DFT results

## the aqueous equilibrium [Zn(HO2)(H2O)5]⁺ + HO2⁻ ⇌ [Zn(HO2)2(H2O)3] + 2 H2O, ligand, in any protonation state: peroxide
ωB97M-V/SMD//B3LYP-D4 with no outer waters results
remark: this method missed its lab check; the method's mean absolute error on like measurements is 8.1 log units
log K for binding at 25 °C: 9.5
standard free energy of reaction (ΔG°_r, 25 °C): -54.0 kJ/mol

## amorphous InGaZnO4 (cooled at 3 K/ps), O atom (neighbours Zn at 1.96 Å (which has 4 O), In at 2.04 Å (6 O), In at 2.09 Å (6 O); 2.54 Å from the defect) at interstitial H (charge -1; as H on metal; nearest metals Ga at 1.7 Å, Zn at 1.8 Å, Ga at 2.5 Å, In at 2.9 Å and In at 3.2 Å)
HSE06 on r2SCAN geometries results
remark: such values missed their lab check; a learned potential made the glass; usually not the lowest form at this charge
oxygen-17 quadrupolar coupling C_Q: 4.65 MHz
η (EFG): 0.34

## Cd₃Lu in #63, geometry optimized at the r²SCAN level, axis convention c < a < b
r2SCAN + Boltzmann transport with a constant mean free path results
remark: this method missed its lab check; the mean Hall coefficient's sign depends on the scattering that is assumed; the bands' parts of the mean Hall coefficient nearly cancel, so unequal scattering could change even its sign
ordinary Hall effect (OHE) coefficient in a weak a-axis magnetic field at 295 K (negative for electrons): -0.843 ×10⁻¹⁰ m³/C
295 K ordinary Hall coeff. (low field, B along b, − for electrons, + for holes): 0.310 ×10⁻¹⁰ m³/C
ordinary Hall coefficient R0 in the low-field limit (T = 295 K, H ∥ c, negative for electrons): 1.78 ×10⁻¹⁰ m³/C
ordinary RH at 295 K (low-field limit, directional average, negative if electron-like): 0.415 ×10⁻¹⁰ m³/C

## otherwise H-passivated 4H-SiC(0001̄) surface with bilayer-high steps, reaction SiCl2(g) → SiCl2* (addition to dangling bonds; the Si atom bridges the two sites) at an atom of a step's edge and a top atom bonded to it (bare Si and bare C), 2.62 nm² supercell
r2SCAN+rVV10 results
remark: not checked against measurements
energy of reaction, from isolated reactants to product: -2.56 eV

## clean Ru(0001) surface, reaction Si(nPr)(OMe)3 → C6H15O3Si* + H* (by C-H scission; Si(nPr)(OMe)3 = trimethoxy(propyl)silane), surface cell area 1.01 nm²
r2SCAN+rVV10 results
C–H separation at the saddle point for the bond that breaks: 1.50 angstrom
lower bound on the imaginary frequency of the transition state: 925 cm-1

## isolated Ti⁰–Mo⁰ atom pair, for the lowest-energy unrestricted determinant found
scalar-relativistic r2SCAN results
remark: spin-contaminated, so the true ground state's may differ
number of excess majority-spin electrons at a distance of 1.8 Å: 2
number of excess majority-spin electrons at a distance of 2 Å: 2

## the reaction Al(CH3)Cl2* → Al(CH3)Cl* + Cl* on Ni(111)
harmonic transition-state theory on optB88-vdW//rev-vdW-DF2 results
remark: the same calculation in rev-vdW-DF2 missed its lab check on barriers
log10 of the site-normalized backward rate constant in s⁻¹ at unit coverages, 300 °C: 11.1
log10 of the fraction of gas-phase collisions with the surface that lead to reaction at 300 °C: 0.0

## w-GaN:Sc with Sc at 8.33% of cation sites, (0001) film, +1% biaxial strain, one Ga₄₄Sc₄N₄₈ SQS, single-domain
r2SCAN+rVV10 results
remark: not checked against measurements
elastic modulus C11: 324 GPa
elastic modulus C12: 125 GPa
elastic modulus C13: 104 GPa
elastic modulus C33: 332 GPa
elastic modulus C44: 93 GPa

## w-AlN:Y with Y at 33.3% of cation sites, (0001) film, -3% epitaxial strain, one Al₃₂Y₁₆N₄₈ SQS supercell
r2SCAN+rVV10 results
remark: this method missed its lab check
electromechanical coupling coefficient k_t²: 5.6 %

## titanium mononitride (TiN) in #225, freestanding (110) thin film (t = 2.99 nm), 20-layer slab at 300 K, current in the [001] direction
PBEsol on rescaled r2SCAN geometries results
remark: not checked against measurements
ballistic Landauer conductance per unit width at μ − EF = -0.2 eV: 36.0 G₀/nm
ballistic Landauer conductance per unit width at μ − EF = -0.1 eV: 38.2 G₀/nm
ballistic Landauer conductance per unit width at μ − EF = +0.1 eV: 40.8 G₀/nm
ballistic Landauer conductance per unit width at μ − EF = +0.2 eV: 41.8 G₀/nm

## hydroxylated monoclinic ZrO2(-111), with 4.5 bridging OH per nm², reaction O-H* + Mo(PhEt)2 → O-Mo(PhEt)(PhEt·H)* (Mo(PhEt)2 = bis(ethylbenzene)molybdenum), 1.33 nm² cell, gas at 10 Pa
transition-state theory on HSE06-D3(BJ)//r2SCAN+rVV10 results
remark: r2SCAN+rVV10 missed its lab check on sticking probabilities; a lower path may exist; with estimated vibrations
kB T² d ln k/dT for the reaction from the adsorbed state at 250 °C: 1.45 eV
log10[k(250 °C)/s⁻¹] for the adsorbed precursor state reacting: -0.9
log10(k_−1/s⁻¹) for the reverse step at 250 °C: 5.8
log10 of the one-way (forward) rate per site in s⁻¹ at 250 °C, with no reverse reaction: -2.7

## free-standing (011) slab of polar orthorhombic (Pca21) HfO₂ with 4 cation layers, c-axis polarization, per 37 Å² cell: 1 extra OH⁻ on the positive side, 1 extra H⁺ on the negative side
HSE06 on r2SCAN+rVV10 geometries results
remark: not checked against measurements; sensitive to the arrangement of H; the k-mesh can miss a band edge
bulk-referenced electron affinity (positive polarization face): 1.99 eV
E_vac − E_CBM(bulk) at the negative polar face: 0.70 eV

## beta-silicon nitride, interstitial S diffusion, path: the lowest for long-range travel along one line, charge 0
HSE06 results
remark: not checked against measurements
minimum eigenvalue of ΔPij = Pij(saddle) − ⟨Pij(ground state)⟩, averaged over orientations, P being the elastic dipole tensor (positive for expansion): -13.1 eV
middle principal value of the elastic dipole difference between the transition state and the orientational average of the ground state, positive for expansion: -1.2 eV
highest principal value of the activation elastic dipole tensor (saddle point minus orientation-averaged ground state, positive for expansion): 6.1 eV

## silicon-I, B_Si–V_Si complex, q = +1
r²SCAN results
remark: such values missed their lab check; one k-point can split like atoms by about 0.3 eV; the frozen core may make Si's shifts 10 to 20% too large
initial-state chemical shift of the Si 2p binding energy with respect to the defect-free host, averaged over 3 atoms located 2.6 Å from the center of the defect: 0.18 eV
initial-state chemical shift of the Si 2p binding energy with respect to the defect-free host, averaged over 3 atoms located 3.1 Å from the center of the defect: 0.74 eV
initial-state chemical shift of the Si 2p binding energy with respect to the defect-free host, averaged over 6 atoms located 4.0 Å from the center of the defect: 0.34 eV
initial-state chemical shift of the Si 2p binding energy with respect to the defect-free host, averaged over 3 atoms located 4.6 Å from the center of the defect: 0.19 eV

## gaseous Mo(NH2)4, name: tetraamidomolybdenum
ωB97M-V without VV10//ωB97X-D3(BJ) results
dipole moment: 0.00 D

## the gas-phase dissociative electron attachment e⁻ + BCl2(NEtMe) → BCl(NEtMe)⁻ + Cl
B2GP-PLYP-D3(BJ)//ωB97X-D3(BJ) results
remark: not checked against measurements
thermochemical threshold Eth(0 K): 4.64 eV

## hfac ligand loss from Rh(hfac)(CO)₂* to give Rh(CO)₂* and hfac* on Rh(211), hfac: hexafluoroacetylacetonate
rev-vdW-DF2 results
remark: DFT didn't follow the whole path
length of the breaking Rh-O bond in the transition state: 2.18 angstrom
imaginary frequency of the transition state (magnitude, rigid slab): 53 cm-1
net adsorbate charge at the transition state from Bader analysis: -0.93 e
ZPE difference between transition state and initial state: -0.04 eV

## P42/nmc-phase ZrO₂ with 3.12% La and 3.12% Al cation substitution, compensated by vacancies on 1.56% of the O sites, zero stress, one Zr₃₀LaAlO₆₃ special quasirandom structure (SQS)
r2SCAN+rVV10 results
remark: not checked against measurements
mean high-frequency relative permittivity: 5.02

## amorphous indium gallium zinc oxide with an atomic ratio of In:Ga:Zn = 3:1:2, O atom (neighbours Zn at 1.97 Å (which has 4 O), In at 2.10 Å (6 O), In at 2.25 Å (6 O), In at 2.60 Å (6 O)), melt-quench model no. 3, without defects, 1 eV smearing, energy calibration from the experimental ZnO peak position
r2SCAN with half a core hole results
remark: not checked against measurements; a learned potential made the glass
O K-edge absorption cross section at the 1st of 3 peaks: 1.11 Mb
O K-edge XAS peak cross-section (peak 2 of 3): 1.03 Mb
O K-edge XANES peak cross-section (peak 3 of 3): 0.41 Mb

## LiNi2P2 in I4/mmm, r2SCAN structure
r2SCAN + Boltzmann transport with a constant mean free path results
remark: this method missed its lab check
nH(295 K) from the magnitude of the mean Hall coefficient: 5.35 ×10²² cm⁻³
μH(295 K) per nm of mean free path: 1.03 cm²/(V s)

## gas-phase ion-pair formation e⁻ + Mg(OH)(OiPr) → Mg(OiPr)⁺ (rearranged) + OH⁻ + e⁻
r2SCAN-D4//ωB97X-D3(BJ) results
remark: not checked against measurements
thermochemical threshold Eth(0 K): 9.94 eV

## the reaction AlH(N(CH3)3)* → AlH* + N(CH3)3* on Co(0001)
RPBE//rev-vdW-DF2 results
remark: this method puts whole depositions too far uphill
reaction energy E_rxn, non-interacting separate adsorbates: 0.57 eV

## gas-phase reaction e + Ir(CO)₂(NO) → NO⁺ + Ir(CO)₂ + 2e
PBE0-D3(BJ)//ωB97X-D3(BJ) results
remark: not checked against measurements
thermochemical threshold Eth(0 K): 11.75 eV

## amorphous In-Ga-Zn oxide (In:Ga:Zn = 1:3:2), O atom (bonded to 3 Ga and 1 Zn; 3.32 Å from the defect) at an O vacancy (charge 0; the missing O was bonded to 3 Ga; nearest metals Ga at 1.4 Å, Ga at 1.6 Å, Ga at 3.3 Å, Zn at 3.3 Å and Zn at 3.3 Å)
r²SCAN results
remark: not checked against measurements; a learned potential made the glass; with the core hole its sign may differ
O 1s BE shift (initial state only) vs. mean O BE of the defect-free film: 0.78 eV
initial-state contribution to the O 1s binding energy shift, referenced to the same atom with no defect present: -0.06 eV

## Si0.5Ge0.5(100)-(2×1), with one H on each dimer atom, etch step (*Ge)2(*SiH)GeH + HF(g) → (*Ge)(*SiH)GeHF + *GeH (HF breaking the Ge-Ge back bond), 1.22 nm² cell
r2SCAN+rVV10 results
remark: this method missed its lab check on barriers; one random arrangement of the alloy
activation barrier relative to the adsorbed state: 1.70 eV
transition state energy with respect to the separated reactants: 1.47 eV
activation energy of the reverse reaction: 1.17 eV
overall activation barrier (maximum energy increase from any state to a subsequent one): 1.70 eV

## tetragonal (P42/nmc) HfO2 with La on 12.5% of the cation sites and F on 6.25% of the anion sites, stress-free, one quasi-random Hf28La4O60F4 cell
r2SCAN+rVV10 results
remark: the tetragonal cell is distorted, and is tetragonal only on average
cell volume divided by the number of cation sites: 34.71 Å3

## gaseous Pt(PF3), name: (trifluorophosphine)platinum
ωB97M-V//ωB97X-D3(BJ) results
Pt 5d character of the vertically ionized orbital: 54 %
Pt 6s character of the vertically ionized orbital: 32 %
P 3p character of the vertically ionized orbital: 5 %
P 3s character of the vertically ionized orbital: 4 %
r_rms (ionized orbital, vertical ionization): 1.4 angstrom

## hydrogenated amorphous silicon carbonitride (a-SiCN:H, 21 at.% H, Si₄₆N₃₂C₂₆H₂₈ cell), one Xe atom, diffusion bottleneck in a single cell, its center 2.21 Å from the closest atom of the guest-free glass, closest contact d(Xe–H) = 2.54 Å
transition-state theory on r2SCAN+rVV10 results
remark: not checked against measurements; the glass is a bond-switching model; bonds of the glass change; the gas only turns or shifts at the saddle; uncertain by an order of magnitude or more; a real film may be far more permeable
log₁₀[P/(mol m⁻¹ s⁻¹ Pa⁻¹)] (that cell, dilute gas, 25 °C): -90.8
log₁₀[P/(mol m⁻¹ s⁻¹ Pa⁻¹)] (that cell, dilute gas, 200 °C): -62.6
log₁₀[P/(mol m⁻¹ s⁻¹ Pa⁻¹)] (that cell, dilute gas, 400 °C): -48.3

## Al₇InN₈ in #8, K_In, chemically ordered alloy
DD-RSH-CAM results
emission bandwidth at 300 K for electron capture by a center of charge 0: 0.61 eV

## a free-standing (11-20) film of 6 cation layers cut from α (corundum, R-3c) Al2O3, indexed on a 4.8 × 4.8 × 13.0 Å cell, with 4 HF taken up on each face per 36 Å² cell
one-shot HSE06 on r2SCAN+rVV10 orbitals and geometries results
remark: this method missed its lab check; some molecules are loosely bound and turn easily; sensitive to the arrangement of H; the k-mesh can miss a band edge
E_vac − E_VBM(bulk) averaged over both surfaces: 8.86 eV

## Al-terminated RuAl(100) surface with one Al atom at 2.8 Å depth replaced by Ga
rev-vdW-DF2 results
remark: this method missed its lab check on pure metals
ΔE for host + GaH₃(g) → host with Ga in place of one Al + 3/2 H₂(g) + Al(s): -0.77 eV
segregation energy E_seg with respect to the same type of site at a depth of 5.8 Å (negative if this site is favoured): 0.00 eV

## Si-N hydrolysis reaction, assisted by H₂PO₄⁻, in aqueous etching of silicon nitride (modeled as a Si(NH₂)₂F-NHSiH₃ cluster), 3 extra explicit H2O, [etchant] = 1 M, associative pathway
ωB97M-V/SMD//B3LYP-D4 results
remark: this method missed its lab check
Gibbs energy of the eighth transition state relative to the separated reactants (Si-N breaks, 25 °C): -24.7 kJ/mol
ΔG(separated reactants → product complex) at 25 °C: -66.2 kJ/mol